Calculated properties

Calculations on rhodium monoarsenide (RhAs) (Pnma, no. 62) with LDA yield a volumetric mass density of 9.84 g cm⁻³, an E_hull (compound itself excluded from the hull) of -6 meV per atom and a total DOS at the Fermi energy of 0.46 per eV per atom. Experiment gives it a density of 9.72 g/cm³ (cherepanovite).